Computed values

| Formula | Space group | System | Method | Remark | E_surf [J m-2] | measured |
|---|---|---|---|---|---|---|
| NbIr2Cu | I4/mmm | (100) surface, 7.9 Å film | HSE06 | doubtful: it includes the strain energy of another functional's geometry | 2.94 | - |
| BaRh2In(10-10) slab | R-3m, #166 | d_slab = 8.0 Å | HISS | doubtful: it includes the strain energy of another functional's geometry | 1.06 | - |
| K2CaSn2S4(010) slab | C2/m, #12 | d_slab = 6.0 Å | r2SCAN | - | 0.39 | - |
| ScNbO4 (scandium orthoniobate) | C2/m, #12 | (100) surface plane, d_slab = 12.3 Å | HSE06 | - | 1.05 | - |
| Hf2Ni2Zn3(100) slab | C2/m, #12 | d_slab = 4.1 Å | PBEsol | - | 2.08 | - |
| Au (gold) | - | (11-20) surface plane, d_slab = 10.3 Å | LDA | doubtful: it includes the strain energy of another functional's geometry | 1.44 | Au (Fm-3m): mean surface energy = 1.4 J/m² (solid-vapor) |
| Co3Cu(11-20) slab | R-3m, #166 | d_slab = 7.4 Å | HSE06 | doubtful: it includes the strain energy of another functional's geometry | 1.87 | - |
| Cd2ZnS3(10-10) slab | P63mc, #186 | d_slab = 6.9 Å | HSE06 | - | 0.33 | - |
| PtCu3(111) slab | Pm-3m, #221 | d_slab = 6.4 Å | PBEsol | - | 1.74 | - |
| Ni2HfGe2(100) slab | I4/mmm, #139 | d_slab = 3.8 Å | SevenNet-0 (machine-learned potential) | - | 1.24 | - |
| MgAu8Ga2 | C2/m | (110) surface, 7.7 Å film | MS0 | doubtful: it includes the strain energy of another functional's geometry | 1.03 | - |
| ZrNb3CN3(11-20) slab | P3m1, #156 | d_slab = 7.6 Å | PET-OMat-S (machine-learned potential) | - | 2.38 | - |
| SrAgIn2 | R-3m | (11-20) surface, 7.0 Å film | PET-MAD-S 1.6 (machine-learned potential) | - | 0.74 | - |
| rutile-type ruthenia(110) slab | - | d_slab = 15.8 Å | HSE06 | doubtful: it includes the strain energy of another functional's geometry | 1.64 | - |
| CsLaTe2(11-20) slab | R-3m, #166 | d_slab = 9.4 Å | HSE06 | - | 0.38 | - |
| Sc2SiSe(11-20) slab | R-3m, #166 | d_slab = 5.7 Å | r²SCAN+SOC | - | 1.48 | - |